First-principles data

[r2SCAN+rVV10] orthorhombic AsGeRh2 (Pmc2_1): ρ_calc = 9.66 g/cm3, formation energy ΔE_cp relative to the most competing phases = -24 meV atom⁻¹, E_coh = 5.30 eV per atom, density of states at the Fermi level = 0.16 per eV per atom